Computed values

r²SCAN run on AlB2-type ScB2 (P6/mmm) finished: in-plane ρλ product = 9.932 10⁻¹⁶ Ω m², ρλ product along [001] = 12.08 10⁻¹⁶ Ω m²
r²SCAN run on tetragonal lanthanum dicarbide (I4/mmm, tetragonal) finished: in-plane ρλ product = 14.72 10⁻¹⁶ Ω m², ρλ product along [001] = 9.553 10⁻¹⁶ Ω m²